First-principles data

We ran ωB97M-V//ωB97X-D3(BJ) on the gas-phase ion-pair formation e⁻ + SnMe(NMe2) → SnMe⁺ + NMe2⁻ + e⁻ (remark: not checked against measurements) and found that its reaction threshold energy from thermochemistry at 0 K is 8.93 eV.

We ran B2GP-PLYP-D3(BJ)//ωB97X-D3(BJ) on gaseous InHMe2 (name: hydridodimethylindium) (remark: not checked against measurements) and found that its vertical ionization energy is 9.25 eV, its adiabatic IE is 8.28 eV, its electron affinity (adiabatic) is 0.26 eV and its negative-ion vertical detachment energy is 0.95 eV.

When breakdown of CH3C(C)CH already adsorbed on Al/Sc-terminated Al3Sc(111) into CH3CCH* and adsorbed C is calculated with RPBE//rev-vdW-DF2 (remark: not checked against measurements; an adsorbed atom has sunk below the surface), the reaction energy relative to isolated adsorbed species, without coadsorbate interactions is 0.15 eV.

We ran HISS on Pt on Si's site in α-quartz SiO2 (P3221) (net spin 1 μB at charge -3 and 0 μB at charge -4) (remark: one charge is never the lowest (negative U); an unsure charge correction; such values missed their lab check) and found that its vertical photoionisation energy for electron release from charge state -4 is 2.54 eV and its Eem^vert (h⁺ capture, initial q = -4) is 6.44 eV.

When the Σ25 [11-2] symmetrical tilt boundary on the (534) plane in face-centred cubic aluminum is calculated with r²SCAN, the r_max of interstitial sites (site centre to nearest nucleus) is 2.32 angstrom.

We ran harmonic transition-state theory on optB88-vdW//rev-vdW-DF2 on dissociation of adsorbed HF into F* and H* on Ru(0001) at a F precoverage of 9.8 nm⁻² (lateral cell area: 1.02 nm²) (remark: the same calculation in rev-vdW-DF2 missed its lab check on clean surfaces' barriers; the barrier may be too high, as the path starts above the reactants' lowest state; the layer rearranges into a higher form than its reference, and a lower one may exist) and found that its log10(k_rev/s⁻¹) at 300 °C, per site at unit coverages is 3.3 and its common logarithm of the reaction probability per surface collision from the gas phase at 300 °C, layer blocking not included is -9.2.

We ran r2SCAN+rVV10 on a free-standing Hf0.5Zr0.5O2 slab (parent phase: polar orthorhombic Pca21, orientation: (101), cation layers: 4) (polar along c, Hf and Zr ordered in alternate layers, positive face with 3 adsorbed H2O minus 1 H⁺, negative face with 3 adsorbed H2O plus 1 H⁺, all per 37 Å²) (remark: not checked against measurements) and found that its mean cation–O bond length for 3-coordinate O on the positively polarized surface is 2.09 angstrom, its average q_Bader of O bound to 3 cations (P+ face) is -1.32 e, its mean metal–OH distance for OH bonded to 1 metal atom at the positive polar face is 2.00 angstrom, its avg. Bader partial charge of OH (bound to 1 cation, positive polar surface) is -0.67 e, its ⟨d(M–OH)⟩ for μ_2-OH on the P+ face is 2.20 angstrom and its average QTAIM charge of OH with 2 cation neighbors at the surface with positive polarization charge is -0.69 e.

When rock salt ZnO with Li on 25% of the cation sites and Sc on 25% of the cation sites (stress-free, one quasi-random Zn24Li12Sc12O48 cell) is calculated with r²SCAN (remark: the same calculation in r2SCAN+rVV10 missed its lab check), the ΔE relative to wurtzite is -94.3 meV per formula unit.

When Cl on N's site in h-BN (P63/mmc) is calculated with HSE (remark: the host's gap may be too narrow), the (2−/0) level relative to the valence band maximum is 4.98 eV and the (2−/0) level's depth below the conduction band minimum is 0.53 eV.

When the reaction GeH4 → GeH3* + H* on amorphous HfO2 with 6.7 OH per nm² (1.19 nm² cell, gas at 10 Pa) is calculated with transition-state theory on r2SCAN+rVV10 (remark: this method missed its lab check on sticking probabilities; one patch of a glass that a learned potential made; with estimated vibrations), the log10 of the pre-exponential factor for the reaction from the adsorbed state in s⁻¹ at 250 °C is 10.3 and the common logarithm of the forward reaction rate coefficient (per second, from the adsorbed state) at 250 °C is -2.5.

When aluminum hopping between interstitial positions in cubic C (Fd-3m) (path: the lowest for long-range travel, charge +1) is calculated with DD-r2SCAN, the migration energy is 0.61 eV.

We ran r2SCAN+rVV10 on polar orthorhombic (Pca21) ZrO2 with Sn on 12.5% of the cation sites (zero pressure, single Zr28Sn4O64 SQS realization, uniform (no nucleation or domain walls) switching through the tetragonal phase) and found that its mean anion travel with respect to the cation sublattice is 0.537 angstrom and its effective charge per anion over the polarisation reversal path is -1.94 e.